Calculated properties

compound; symmetry; system; method; computed bandgap energy [eV]
(0 1 0) ordered Cd₀.₅Hg₀.₅S surface; Pmc2₁; 7.2 Å film; r²SCAN; 1.35
YZnSn2; P4/nmm; (100) surface, 4.3 Å film; HSE06; 0.00
(112̄0) Rb₂YScS₄ surface; P3̄m1; 9.8 Å film; r²SCAN+D3(BJ)-ATM; 2.11
(1 0 0) WCo₂Pt surface; I4̄m2; 5.5 Å film; r²SCAN+rVV10; 0.00